Simulation summary

We ran RPBE//rev-vdW-DF2 on atomic H adsorbed on Ru(0001) precovered with 15.7 Si per nm² (1.59 nm² cell) (remark: the same calculation in rev-vdW-DF2 missed its lab check on clean surfaces; the search may have missed a lower arrangement of the layer; the clean surface's cell may differ in width) and found that its change in adsorption energy from the clean surface (positive if weaker) is 0.17 eV. We ran transition-state theory on HSE06-D3(BJ)//r²SCAN+rVV10 on (cyclopentadienyl)trimethoxohafnium adsorbed on Si(100)-(2×1), with one H on each dimer atom (1.18 nm² cell, gas at 10 Pa) (remark: not checked against measurements) and found that its log10 of the equilibrium fractional coverage by the intact molecule, ignoring reactions (250 °C) is -9.6. When P42/nmc tetragonal Hf0.5Zr0.5O2, Ca on 6.25% of cation sites, compensating O vacancies on 3.12% of O sites (εxx = εyy = +2% referred to the polar phase's (111) plane, this phase's own lowest-energy orientation, one SQS realization, Hf15Zr15Ca2O62) is calculated with DFT-LDA (remark: not checked against measurements; the tetragonal cell is distorted, and is tetragonal only on average), the mean optical permittivity is 5.19. We ran rev-vdW-DF2 with HSE06 band edges on a Br dopant on an O site (Br_O) in α-gallium sesquioxide (space group R-3c) (Δμi = 0 for all elements, relative to the elemental phases) (remark: not converged with the cell's size; not checked against measurements) and found that its formation energy with Fermi level in mid gap is 5.30 eV and its most stable charge with Fermi level in mid gap is 1 e. We ran ωB97M-V/SMD//B3LYP-D4 on the first intermediate in the aqueous cleavage of the Si-Si bond of Si(OH)2F-SiH3 (a cluster model of silicon) by OH⁻ (3 further explicit waters, etchant at 1 mol/L, associative path; at this point: adduct) and found that its Si-Si Wiberg bond order (bond to the leaving group) is 0.86, its intrinsic atomic orbital charge on the central Si is 1.57 e and its intrinsic atomic orbital charge on the leaving Si is 0.24 e. We ran scalar-relativistic ωB97M-V on an isolated neutral He–Tl atom pair (zero of energy at infinitely separated atoms, lowest electronic state obtained) (remark: not checked against measurements) and found that its interaction energy (0.1 Å apart) is 9837.8 eV, its interaction energy (0.125 Å apart) is 6696.1 eV, its interaction energy (0.15 Å apart) is 4760.2 eV, its interaction energy (0.2 Å apart) is 2645.8 eV, its interaction energy (0.25 Å apart) is 1634.5 eV and its interaction energy (0.3 Å apart) is 1085.2 eV. We ran LC-ωPBE-D3(BJ)/SMD//B3LYP-D4 on the Si(NH2)F2-NH2 + HF reaction in water (Si–N bond breaking, silicon nitride cluster model) (3 extra explicit H2O, [etchant] = 1 M, associative pathway) (remark: this method missed its lab check) and found that its Gibbs energy of the reactant complex relative to the separated reactants (25 °C) is 28.2 kJ/mol, its Gibbs energy of the first transition state relative to the separated reactants (Si-O forms and H transfer, 25 °C) is 40.1 kJ/mol, its Gibbs energy of the first intermediate relative to the separated reactants (adduct, 25 °C) is 8.7 kJ/mol, its Gibbs energy of the second transition state relative to the separated reactants (2 H transfers, 25 °C) is 15.1 kJ/mol, its Gibbs energy of the second intermediate relative to the separated reactants (adduct, 25 °C) is -27.5 kJ/mol and its Gibbs energy of the third transition state relative to the separated reactants (2 H transfers, 25 °C) is -21.1 kJ/mol. When the S-N pair (S_O–N_O) in alpha-quartz silicon(IV) oxide (charge -1, atom: N with 2 Si at 1.61 to 1.63 Å, part of the defect) is calculated with r²SCAN, the Bader charge of N (ground state) is -2.21 e. We ran harmonic transition-state theory on rev-vdW-DF2 on *CH3OH → *CH2OH + *H on Mo(110) predosed with fluorine to 7.1 atoms nm⁻² (1.12 nm² surface supercell) (remark: this method missed its lab check on clean surfaces' barriers; the barrier may be too high, as the path starts above the reactants' lowest state; the layer rearranges into a higher form than its reference, and a lower one may exist) and found that its log10 of the forward rate constant in s⁻¹ (200 °C) is 3.6, its log10 of the forward rate constant in s⁻¹ (300 °C) is 5.2 and its log10 of the forward rate constant in s⁻¹ (400 °C) is 6.3. We ran PBEsol on rescaled r²SCAN geometries on one oxygen atom introduced into the amorphous Ru37Ta37N26 structure (in one cell, at the highest saddle of the easiest endless path, with nearby atoms Ru 2.01, Ta 2.01, Ta 2.02 Å away, without zero-point energy) (remark: not checked against measurements; for H in metallic glasses such barriers are mostly above the measured ones; a learned potential made the glass) and found that its activation energy of permeation (per atom, from triplet O2 gas) is -0.72 eV and its activation energy of diffusion is 2.93 eV. We ran r²SCAN on the bound O–vacancy pair, with the vacancy on the N site, in dititanium nitride (space group P42/mnm) (O coordinated by 6 Ti, vacancy formation energy included, O from H2O releasing H2, removed N referenced to elemental N) (remark: not checked against measurements) and found that its solution energy (without zero-point energy) is 1.00 eV and its solution energy (with zero-point energy) is 0.78 eV. We ran HISS on a W dopant on a Hf site (W_Hf) in monoclinic hafnium(IV) oxide (μ_tot(q = 0) = 2 μB, μ_tot(q = -1) = 3 μB) and found that its mass-weighted displacement ΔQ between the charge states (0/-1) is 3.67 amu^½ Å and its largest displacement of an atom between the charge states (0/-1) is 0.33 Å. We ran vdW-DF2 on Si2H6 on the (0001) surface of θ-TaN with a full NH layer in the positions of the next N (molecular adsorbate, areal density 1.12 nm⁻²) (remark: not checked against measurements; an idealized termination) and found that its adsorption energy (negative if bound) is -0.31 eV. We ran CCSD(T)//ωB97X-D3(BJ) on the gas-phase dissociative electron attachment e⁻ + WH2Cl → WHCl + H⁻ (remark: not checked against measurements) and found that its thermochemical threshold energy at 0 K is 2.21 eV. When SiGe (F-43m) with Al on 3.7% of the Ge sites (8.7×10²⁰ cm⁻³) (ordered alloy, periodic array of neutral dopants, at the undoped r2SCAN lattice, no spin-orbit coupling) is calculated with TASK on r²SCAN geometries (remark: the same calculation in HSE06 missed its lab check), the computed change in the band gap on doping (between the host-like band edges) is -0.073 eV. We ran ωB97M-V/SMD//B3LYP-D4 on the reaction intermediate for Mo–O bond cleavage by Cl⁻ in MoO2(OH)-OMoO2OH (MoO3 cluster model) in aqueous solution (3 further explicit waters, etchant at 1 mol/L, a path on which the metal first binds the new group; at this point: with the bond whole and a new group other than water on the metal) and found that its Mo-O Wiberg bond order (bond to the leaving group) is 0.75, its intrinsic atomic orbital charge on the central Mo is 1.84 e, its intrinsic atomic orbital charge on the leaving O is -0.81 e and its Mo-Cl Wiberg bond order (new bond) is 0.49. We ran ωB97X-D3(BJ) on the reactant complex (RC) of the silylation TaBr5(g) + Si2H6(g) → Ta(SiH3)Br4(g) + SiH3Br(g) (multiplicity: singlet) and found that its Ta-Br distance (bond that the reaction breaks) is 2.47 Å, its Ta-Br Mayer bond order (bond that the reaction breaks) is 1.13, its Si-Si distance (bond that the reaction breaks) is 2.33 Å, its Si-Si Mayer bond order (bond that the reaction breaks) is 0.93, its Ta-Si distance (bond that the reaction forms) is 3.38 Å and its Ta-Si Mayer bond order (bond that the reaction forms) is 0.15. We ran r²SCAN on an O atom (bonded to 1 Ga and 2 Zn; 3.58 Å from the defect) at interstitial H (charge +1; as a hydroxyl; nearest metals In at 2.5 Å, Ga at 2.6 Å, Ga at 2.7 Å, Zn at 2.7 Å and In at 3.0 Å) in amorphous InGaZnO4 (remark: not checked against measurements; a learned potential made the glass; without the cell's charged background, about 0.2 eV higher per unit of positive charge; with the core hole its sign may differ) and found that its initial-state O 1s binding-energy shift (relative to its element's mean in the defect-free film) is -0.12 eV and its initial-state O 1s binding-energy shift (relative to the same atom without the defect) is 0.26 eV. We ran HSE06 on r²SCAN geometries on an O atom (bonded to 1 Ga and 2 Zn; 2.68 Å from the defect) at interstitial H (charge -1; as H on metal; nearest metals Zn at 1.6 Å, Zn at 1.8 Å, Ga at 2.8 Å, Ga at 2.9 Å and Ga at 3.1 Å) in non-crystalline Ga-Zn oxide of metal composition Ga:Zn = 1:2 (remark: such values missed their lab check; a learned potential made the glass; usually not the lowest form at this charge) and found that its quadrupole coupling C_Q of ¹⁷O is 5.52 MHz. When the mean line of the regular O atoms inside the amorphous Al2O3 in a stack of amorphous SiO2 capped with amorphous Al2O3 is calculated with PBEsol on HSE06 geometries (remark: one small model of the interface), the standard deviation over atoms of the initial-state O 1s shift is 0.51 eV. We ran r²SCAN on an unrelaxed geometry taken from a crystal on gaseous Hf(C6H10NO)2(NEt2)2 (C6H10NO has SMILES CN=C(C)C=C(C)[O-]) (from the crystal with space group C2/c, 2 formula units per primitive cell, hypothetical packing copied from the Zr analogue) and found that its energy of the S = 1 state relative to the S = 0 state is 272 kJ/mol. When the reaction TaCp(CO)4(g) + 2 SiH4(g) → TaSi2(s) + 5/2 C2H2(g) + 4 CO(g) + 4 H2(g) is calculated with RPBE//rev-vdW-DF2 (remark: this method missed its lab check, putting depositions too far uphill), the electronic reaction energy is 6.86 eV, the reaction free energy with each gas at 1 bar (200 °C) is 1.34 eV, the reaction free energy with each gas at 1 bar (300 °C) is 0.31 eV and the reaction free energy with each gas at 1 bar (400 °C) is -0.73 eV. When oxygen vacancy in amorphous In–Ga–Zn–O (In:Ga:Zn = 1:2:1) (Fermi energy at EC, chemical potential set by ½O2) is calculated with HSE06 (relaxed in HSE06) (remark: a learned potential made the glass; not checked against measurements), the standard deviation over sites of the formation energy (charge +2) is 0.76 eV and the standard deviation over sites of the formation energy (charge 0) is 0.29 eV. We ran r²SCAN+rVV10 on one Ag atom on free-standing 1H-MoS2 single layer with one column of S (upper and lower) substituted by O (remark: not checked against measurements) and found that its barrier to pass through the sheet from where it lands is 5.94 eV. We ran ωB97M-V//ωB97X-D3(BJ) on the gas-phase dissociation Ir(hfac)(C2H4)⁻ → Ir(C2H4)⁻ + hfac (hfac: hexafluoroacetylacetonato) (remark: not checked against measurements; a ground state's spin is unsure; spin-contaminated) and found that its dissociation energy at 0 K is 5.36 eV. When a Li dopant on a Ge site (Li_Ge) in α-germanium(II) telluride (space group R3m) is calculated with HSE (remark: this method missed its lab check), the highest stable charge is 0.00 e and the lowest stable charge is -1 e. We ran DD-PBE0 on interstitial H in amorphous In-Zn oxide (In:Zn = 2:1) (mean over sites) (remark: a learned potential made the glass; not checked against measurements; some of its traps are shallow in r2SCAN, and may ionise in a larger cell) and found that its energy as a hydroxyl beside two trapped electrons less that as a hydride (charge -1) is -0.54 eV. When an O atom (bonded to 1 In and 2 Ga; 2.82 Å from the defect) at an O vacancy holding one H (charge -1; as H on metal; the missing O was bonded to 2 In, 1 Ga and 1 Zn; nearest metals In at 1.5 Å, In at 1.8 Å, In at 2.6 Å, In at 2.8 Å and Ga at 3.4 Å) in amorphous In-Ga-Zn oxide (In:Ga:Zn = 2:3:1) is calculated with HSE06 on r²SCAN geometries (remark: such values missed their lab check; a learned potential made the glass; metals trap two of the electrons, and in HSE06 such forms are almost never as stable as charge +1), the quadrupole coupling C_Q of ¹⁷O is 5.03 MHz. We ran HSE06 (relaxed in HSE06) on oxygen vacancy in amorphous In–Ga–Zn–O (In:Ga:Zn = 10:1:1) (averaged over samples) (remark: a learned potential made the glass; not checked against measurements) and found that its long-range migration barrier from the deepest site (charge +2) is 1.30 eV. We ran r²SCAN+rVV10 on the reaction O-H* + HfCl4 → O-HfCl3* + HCl at a full inhibitor layer of aniline (bound by aniline + OH* → C6H6N* + H2O; 2.7 per nm²), less one molecule per cell, on amorphous TiO2 film surface with an areal OH density of 4.1/nm² (1.46 nm² surface unit cell) (remark: one patch of a glass that a learned potential made) and found that its reacting H-Cl distance at the transition state is 1.31 Å, its reacting Hf-O distance at the transition state is 2.08 Å, its reacting O-H distance at the transition state is 1.74 Å and its reacting Hf-Cl distance at the transition state is 3.60 Å. We ran ωB97X-D3(BJ) on the gas-phase ligand-exchange reaction RhCl3 + Al(C2H5)3 → Rh(C2H5)Cl2 + Al(C2H5)2Cl and found that its Al-Cl distance (new bond in the second product) is 2.11 Å, its Al-Cl Mayer bond order (new bond in the second product) is 1.14 and its Hirshfeld charge on the Al in the second product is 0.56 e. When an O atom (bonded to 2 In and 1 Ga at 1.81 to 2.27 Å) in amorphous In-Ga oxide (In:Ga = 2:1) (defect-free, quenched sample 2) is calculated with r²SCAN (remark: such values missed their lab check; a learned potential made the glass), the quadrupole coupling C_Q of ¹⁷O is 2.43 MHz and the field-gradient asymmetry η is 0.79.